* orthorhombic MgHgBeS3 [#44]: r²SCAN formation energy per atom -0.96 eV/atom
* rhombohedral Li3TaSSe3 [#160]: GGA-PBEsol lowest optical phonon frequency at Γ (imaginary shown as negative) 51.01 cm^-1, direction-averaged optical dielectric constant 3.371, direction-averaged n(0) 1.836, birefringence (ne − no) -0.031
* tetragonal SrInAlTe4 [#125]: r2SCANh+SOC (remark: doubtful: the step to a band edge, which was taken from another method's bands, may not hold here) calculated E_gap 1.38 eV
* orthorhombic Na3H2F [#71]: r²SCAN calculated direct band gap 5.545 eV
* rhombohedral CsRbSrTe2O8 [#160]: r²SCAN (remark: without LO-TO splitting) ω_max(Γ) 848 cm^-1
* rhombohedral CdGaSbS [#160], (11-20) biaxial strain, ε = -0.8%: PET-MAD-S 1.6 (machine-learned potential) mean atomic volume 26.9 Å³ per atom
* tetragonal Li2SiN2 [#139], cell parameters taken from Li2CN2: GW (G₀W₀@PBE) calculated E_gap 1.74 eV
* orthorhombic Sn7C [#25], uniaxial strain ε = -0.75% along [001]: SevenNet-l3i5 (machine-learned potential) mean atomic volume 30.0 Å³ per atom
* monoclinic SnGe2Pb2 [#8]: GGA-PBEsol (remark: without LO-TO splitting) ω_max(Γ) 238 cm^-1
* trigonal In4P3As [#156], under uniaxial strain of +2.4% in the [0001] direction, other dimensions fixed: PET-MAD-S 1.6 (machine-learned potential) elastic strain energy 5.572 meV/atom, stress along the uniaxial loading direction (positive for tension) 2.822 GPa
* monoclinic Ba2Nb2O7 [#12]: GGA-PBEsol (remark: doubtful) electron band mass 0.58 m₀
* rhombohedral TiW4 [#166]: GGA-PBEsol density of states within about 0.2 eV of the Fermi energy 0.435 states/eV per atom, G_Hill 115.9 GPa, Hill-averaged Young's modulus 305.1 GPa, single-crystal elastic constant C11 424.1 GPa, single-crystal elastic constant C12 202.5 GPa, single-crystal elastic constant C13 206.9 GPa
* LaRuSn [P4/nmm]: GGA-PBEsol bulk modulus K 74 GPa
* tetragonal Ba2GaO4 [#139]: vdW-DF2 formation energy per atom -2.46 eV/atom
* AsPO2F2 [P1]: rVV10 (remark: doubtful) average distance from As to its 3 nearest neighbors 1.847 Å
* HgZn5S4Te2 [R3]: HISS calculated direct band gap 1.979 eV